According to r²SCAN and r²SCAN+rVV10, BaErAgSe3 (barium erbium silver selenide) (Cmcm, No. 63) has an electronic dielectric constant of 6.61, a lattice contribution to the permittivity ε_latt of 8.86, a n of 2.57, a birefringence Δn of 0.138, a normal-incidence reflectance below the band gap of 0.194 and an electronic polarizability of 24.5 Å³ per formula unit. According to DFT-r2SCAN, Ca3SiO4Cl2 (P2_1/c, No. 14) has an electronic dielectric constant of 2.85, a lattice contribution to the permittivity ε_latt of 5.38, a n of 1.69, a birefringence Δn of 0.026, a normal-incidence reflectance below the band gap of 0.066 and an electronic polarizability of 15.7 Å³ per formula unit.